First-principles data

When a (11-21)-oriented HgInY surface [P-62m, No. 189] is calculated with r2SCAN, the adsorption energy of the undissociated CH₄ molecule with the r²SCAN meta-GGA is -0.28 eV.
We ran r²SCAN+rVV10 on a (10-10)-oriented NiAs-type TeZr surface [P6₃/mmc, No. 194] and found that its WF is 3.74 eV.
We ran PBEsol on CaO₆SnTi₂ [Amm2, No. 38] and found that its bulk modulus B_0 is 92 GPa.
When Fᵢ in HfSe₂ [P-3m1, No. 164] is calculated with the study of a defect (r²SCAN+rVV10, against HSE06's band edges), the defect formation energy at mid-gap under the most favorable growth conditions is 1.62 eV and the interstitial E_f at E_F = E_g/2 (elemental chemical potential) is -2.40 eV.
When a single sulfur impurity atom in Al₃C₅Hf₃ [P6₃/mmc, No. 194] is calculated with r2SCAN, the ΔH_sol(S on C site) is -0.55 eV, the solution energy of S on the C site at saturation is 1.67 eV and the relaxation volume of S on the C site is 10.0 Å³.
When Ag₁₇Cu₂₃ [P1, No. 1] is calculated with r2SCAN, the density is 9.75 g/cm³, the E_compound − E_competing phases is 115 meV atom⁻¹, the cohesive energy (E_coh) is 3.34 eV/atom and the N(E_F) is 0.28 per eV per atom.
We ran r2SCAN on As₂K₂Mn [Ibam, No. 72] and found that its ΔH_f is -0.53 eV/atom.
When K₂O₄Te [I4/mmm, No. 139] is calculated with HSE06, the calculated band gap E_g is 3.02 eV.